Computed values

Q: What does GW (G0W0 from PBE) give for ilmenite-type TiMgO3 (at 10 GPa)?
A: The computed lowest direct band-gap energy E_dir is 5.855 eV.
Experiment gives TiMgO3 (geikielite, R-3) at ambient pressure a band gap of 3.7 eV.